Simulation summary

One H2O molecule in SiO2 with an amorphous structure (guest stationary in the most stable position of one cell, its centre 2.94 Å from the nearest atom of the empty glass, nearest guest–host pair H–O at 2.23 Å) was studied in r²SCAN+rVV10 (remark: a learned potential made the glass), where its net Bader charge on the molecule equals 0.00 e, its maximum intramolecular bond distance equals 0.969 Å, its Δr_max of the host atoms equals 0.10 Å and its strain energy of the glass network equals 0.05 eV.